Simulation summary

When a step kink (step edge ∥ [1-10]) on the (110) surface of copper in Fm-3m, cubic (non-reconstructed (15 17 -3) vicinal model, 7.6 Å between kinks, 9.5 Å terraces) is calculated with r²SCAN+rVV10 on rescaled PBEsol geometries (remark: this method missed its lab check; not converged with the slab's thickness or the k-mesh), the kink energy is 170 meV, the average thermal kink spacing estimated at 25 °C for non-interacting kinks is 93 nm, the average thermal kink spacing estimated at 200 °C for non-interacting kinks is 8.3 nm and the average thermal kink spacing estimated at 400 °C for non-interacting kinks is 2.6 nm.